Simulation summary

Compound & Space group & System & Theory & Ionization potential [eV] \\
\hline
Mg3Mo2O9(001) surface & Pnma & - & r2SCAN & 8.62 \\
WTeO6 & R-3 & (10-11) surface & r2SCAN & 6.38 \\
aluminium fluoride(100) surface & Fd-3m & - & r2SCAN & 10.19 \\
Ba4AgHgGeSb(101) surface & P4/mmm & - & r2SCAN & 2.55 \\